{"formula": "Ge2 Ti2 V1", "sg": "No. 127", "case": "neutral antisite germanium on the vanadium sublattice (Ge_{V}), supercell size: 30 atoms, reference: pure elements", "xc": "DFT (PBEsol)", "E_f [eV]": 1.5}
{"formula": "C2 Sb1 Sc3", "sg": "No. 194", "case": "neutral carbon vacancy (V_{C}), supercell size: 36 atoms, reference: pure elements", "xc": "r²SCAN+rVV10", "E_f [eV]": 0.0}